First-principles data

When HfO₂(111) [Fm3̄m] covered by NaF(100) [Fm3̄m] is calculated with r2SCAN+rVV10 with HSE06 band edges, the VBO (film − the substrate) is -2.39 eV and the CBO (film − the substrate) is 1.02 eV.

We ran r2SCAN+rVV10 with HSE06 band edges on ZnSe(100) [F4̄3m] covered by MgF₂(100) [P4₂/mnm] and found that its VBO (film − the substrate) is -6.20 eV and its CBO (film − the substrate) is 1.09 eV.

When InAs(100) contacted by ZrSi₂ is calculated with r2SCAN with HSE06 band edges (remark: this method failed a lab check: a barrier's change between two contacts on one III–V crystal; this method failed a lab check: a barrier's change between two nitrides or other such compounds on Si or Ge), the Schottky barrier height for electrons is -0.584 eV and the Schottky barrier height for holes is 0.833 eV.

We ran r2SCAN+rVV10 on I41md NbAs(101) on Ibam SiSe2(010), fit 2 and found that its d_min (film–substrate) is 2.41 Å and its interfacial dipole is -0.0611 eV.

We ran r²SCAN on AlGaSb₂(001) contacted by Lu and found that its interfacial energy γ is -1.71 J/m2.

We ran r2SCAN+rVV10 on LaPb₃(111) [Pm3̄m] on a BaTiSi₃O₉(0001) [P6̄c2] substrate and found that its d_min (film–substrate) is 2.18 Å and its interfacial dipole is -1.04 eV.

We ran r2SCAN+rVV10 on Ta₃B₂(110) [P4/mbm] on a CaO(100) [Fm3̄m] substrate (remark: this method failed a lab check: work of separation) and found that its work of separation (WoS) is 1.80 J/m2.

We ran r2SCAN+rVV10 on ScNiSb(110) [F4̄3m] on a Li₂Se(110) [Fm3̄m] substrate and found that its work of separation (WoS) is 1.29 J/m2, its d_min (film–substrate) is 2.59 Å and its interfacial dipole is 1.46 eV.

When Ca(100) [Fm3̄m] on a V(100) [Im3̄m] substrate is calculated with r2SCAN+rVV10, the work of separation (WoS) is 1.47 J/m2, the d_min (film–substrate) is 2.83 Å and the contact potential Vc is -1.01 eV.

We ran r2SCAN+rVV10 on monolayer WSTe stacked on monolayer MoTeSe and found that its areal binding energy is 18.1 meV Å⁻², its vertical distance between the layers is 3.70 Å and its interfacial dipole is -0.151 eV.

When a ZnₓCd₁₋ₓS (x = 0.9375)/ZnₓMg₁₋ₓS (x = 0.875) heterostructure on a (110) Zn₀.₃₇₅Mg₀.₆₂₅S substrate is calculated with HSE06 + SOC, the CBO (second layer − the first layer) is 0.104 eV, the VBO (first layer − the second layer) is 0.110 eV, the theoretical band gap Eg of the first layer is 2.92 eV and the theoretical band gap Eg of the second layer is 3.14 eV.

We ran r2SCAN+rVV10 on monolayer MoSSe (Se side down) on NiSi2(110) and found that its work per unit area to rigidly separate the interface is 0.366 J/m2, its vertical distance between the monolayer and the surface is 3.34 Å, its work function Φ of the contact is 5.03 eV and its vacuum level change (sheet-covered minus bare surface) is 0.554 eV.

When ScS(100) [Fm3̄m] on an Au(111) [Fm3̄m] substrate, coincidence cell 3 is calculated with r2SCAN+rVV10, the work of separation (WoS) is 1.67 J/m2, the d_min (film–substrate) is 2.68 Å and the contact potential Vc is -2.49 eV.

We ran r2SCAN+rVV10 on SrS(100) [Fm3̄m] on a NaInSe₂(112̄0) [R3̄m] substrate and found that its work of separation (WoS) is 0.454 J/m2, its d_min (film–substrate) is 2.57 Å and its interfacial dipole is -0.739 eV.

We ran r2SCAN with HSE06 band edges on InGaP₂(001) contacted by Lu₃Si₅ (remark: this method failed a lab check: a barrier's change between two contacts on one III–V crystal; this method failed a lab check: a barrier's change between two nitrides or other such compounds on Si or Ge) and found that its Schottky barrier height for electrons is 0.551 eV and its Schottky barrier height for holes is 1.18 eV.

When Fm-3m MgS(100) on F-43m ZnS(110) is calculated with r2SCAN+rVV10, the work of separation (WoS) is 0.694 J/m2, the d_min (film–substrate) is 2.49 Å and the interfacial dipole is -1.14 eV.